DFT results

Q: What does r2SCAN on HSE06 geometries give for a gallium dopant on a magnesium site adjacent to an oxygen-site vacancy (Ga_Mg–V_O) in magnesium oxide (charge 0, spin 1/2, about C4v symmetry, nucleus: O with 5 Mg at 2.09 to 2.10 Å and 1 Ga at 2.34 Å, 2.34 Å from the atom with the most spin)?
A: The electric quadrupole interaction constant eQV_zz/h of O-17 is -1.05 MHz and the integrated spin magnetization in the atom's Voronoi volume is 0.044 electrons.

Q: What does r2SCAN on HSE06 geometries give for Si on Hf's site next to W on Hf's site in monoclinic HfO2 in P21/c (charge +1, spin 1/2, about C1 symmetry, nucleus: O with 1 W at 2.00 Å and 2 Hf at 2.07 to 2.15 Å, 2.0 Å from the atom with the most spin)?
A: The electric quadrupole interaction constant eQV_zz/h of O-17 is -2.89 MHz and the integrated spin magnetization in the atom's Voronoi volume is 0.042 electrons.

Q: What does r2SCAN on HSE06 geometries give for a chlorine dopant on an oxygen site adjacent to a gallium dopant on an aluminum site (Cl_O–Ga_Al) in α-alumina (charge 0, spin 1/2, about C1 symmetry, nucleus: O with 3 Al at 1.81 to 1.91 Å, 2.47 Å from the atom with the most spin) (remark: this charge is never the stable one; the sign means little, as η is near 1)?
A: The electric quadrupole interaction constant eQV_zz/h of O-17 is 2.57 MHz.

Task: estimate the r2SCAN on HSE06 geometries result for a hafnium dopant on a silicon site adjacent to a tin dopant on a silicon site (Hf_Si–Sn_Si) in α-quartz silica in P3_221 (charge +1, spin 1/2, about C1 symmetry, nucleus: O with 1 Sn at 2.01 Å and 1 Hf at 2.28 Å, with the most spin).
Answer: electric quadrupole interaction constant eQV_zz/h of O-17 -12.9 MHz and integrated spin magnetization in the atom's Voronoi volume 0.875 electrons

Task: estimate the r2SCAN on HSE06 geometries result for a vanadium dopant on a lanthanum site in hexagonal lanthanum oxide (charge +1, spin 1/2, about Cs symmetry, nucleus: O with 1 V at 1.83 Å and 3 La at 2.41 Å, 1.83 Å from the atom with the most spin).
Answer: electric quadrupole interaction constant eQV_zz/h of O-17 -2.52 MHz and integrated spin magnetization in the atom's Voronoi volume 0.040 electrons

Q: What does DD-PBE0 on HSE06 geometries give for a fluorine dopant on an oxygen site adjacent to a zirconium-site vacancy (F_O–V_Zr) in zirconium silicate in I4_1/amd (charge 0, spin 1/2, about C1 symmetry, nucleus: O with 1 Si at 1.61 Å and 2 Zr at 2.14 to 2.28 Å, 2.71 Å from the atom with the most spin) (remark: this charge is never the stable one; the sign means little, as η is near 1)?
A: The electric quadrupole interaction constant eQV_zz/h of O-17 is -2.71 MHz.

Q: What does HSE06 give for an iron dopant on a gallium site (Fe_Ga) in monoclinic gallium oxide (charge -1, spin 2, on the Ga site with 6 O at a mean 2.00 Å, about Cs symmetry, nucleus: O with 3 Ga at 1.84 to 2.04 Å and 1 Fe at 2.10 Å, 2.1 Å from the atom with the most spin, mean of 3 alike) (remark: the sign means little, as η is near 1)?
A: The electric quadrupole interaction constant eQV_zz/h of O-17 is 3.42 MHz and the asymmetry parameter of the electric-field-gradient (EFG) tensor is 0.94.

Q: What does r2SCAN on HSE06 geometries give for a vanadium dopant on a zirconium site in baddeleyite (zirconia) (charge -2, spin 3/2, about C1 symmetry, nucleus: O with 2 Zr at 1.99 to 2.08 Å and 1 V at 2.17 Å, 2.17 Å from the atom with the most spin)?
A: The electric quadrupole interaction constant eQV_zz/h of O-17 is -0.90 MHz and the integrated spin magnetization in the atom's Voronoi volume is 0.029 electrons.

Q: What does r2SCAN on HSE06 geometries give for a tantalum dopant on a tin site adjacent to a zinc dopant on a tin site (Ta_Sn–Zn_Sn) in cassiterite (tin dioxide) (charge +1, spin 1, about C1 symmetry, nucleus: O with 2 Sn at 2.15 to 2.16 Å and 1 Zn at 2.31 Å, with the most spin)?
A: The electric quadrupole interaction constant eQV_zz/h of O-17 is -12.4 MHz and the integrated spin magnetization in the atom's Voronoi volume is 0.842 electrons.

Q: What does r2SCAN on HSE06 geometries give for a technetium dopant on a titanium site (Tc_Ti) in rutile titanium dioxide in P4_2/mnm (charge -1, spin 1, about D2h symmetry, nucleus: O with 3 Ti at 1.93 to 1.99 Å, 5.39 Å from the atom with the most spin, mean of 4 alike) (remark: the sign means little, as η is near 1)?
A: The electric quadrupole interaction constant eQV_zz/h of O-17 is 1.32 MHz.

Task: estimate the r2SCAN on HSE06 geometries result for a magnesium dopant on an indium site adjacent to a molybdenum dopant on an indium site (Mg_In–Mo_In) in bixbyite indium oxide (charge +1, spin 1/2, on the In site with 6 O at a mean 2.18 Å and the In site with 6 O at a mean 2.19 Å, about C1 symmetry, nucleus: O with 1 Mo at 1.97 Å and 3 In at 2.27 to 2.36 Å, 1.97 Å from the atom with the most spin).
Answer: electric quadrupole interaction constant eQV_zz/h of O-17 2.23 MHz and integrated spin magnetization in the atom's Voronoi volume 0.044 electrons

Task: estimate the r2SCAN on HSE06 geometries result for a cobalt dopant on a germanium site (Co_Ge) in argutite (germanium dioxide) (charge 0, spin 1/2, about D2h symmetry, nucleus: O with 3 Ge at 1.87 to 1.94 Å, 4.3 Å from the atom with the most spin, mean of 2 alike).
Answer: electric quadrupole interaction constant eQV_zz/h of O-17 8.07 MHz and integrated spin magnetization in the atom's Voronoi volume -0.002 electrons

Task: estimate the DD-PBE0 on HSE06 geometries result for an aluminum dopant on a silicon site adjacent to a titanium dopant on a hafnium site (Al_Si–Ti_Hf) in zircon-type hafnium silicate (charge 0, spin 1/2, about Cs symmetry, nucleus: O with 1 Si at 1.63 Å and 2 Hf at 2.11 to 2.29 Å, 2.85 Å from the atom with the most spin, mean of 2 alike) (remark: the sign means little, as η is near 1).
Answer: electric quadrupole interaction constant eQV_zz/h of O-17 2.92 MHz

Task: estimate the r2SCAN on HSE06 geometries result for a vanadium dopant on a zinc site in zinc oxide (charge +1, spin 1, about C3v symmetry, nucleus: O with 1 V at 1.91 Å and 3 Zn at 2.02 to 2.04 Å, 1.91 Å from the atom with the most spin, mean of 3 alike).
Answer: electric quadrupole interaction constant eQV_zz/h of O-17 -0.38 MHz and integrated spin magnetization in the atom's Voronoi volume 0.029 electrons

Q: What does r2SCAN on HSE06 geometries give for a fluorine dopant on an oxygen site adjacent to a silicon dopant on a hafnium site (F_O–Si_Hf) in ordered Hf0.5Zr0.5O2 in Pc (polar orthorhombic phase, Hf and Zr in alternate (001) planes, charge 0, spin 1/2, on the O site with 2 Hf and 1 Zr at a mean 2.11 Å, about C1 symmetry, nucleus: O with 1 Si at 1.70 Å and 2 Zr at 2.11 to 2.26 Å, 1.7 Å from the atom with the most spin) (remark: this charge is never the stable one)?
A: The electric quadrupole interaction constant eQV_zz/h of O-17 is -3.05 MHz and the integrated spin magnetization in the atom's Voronoi volume is 0.037 electrons.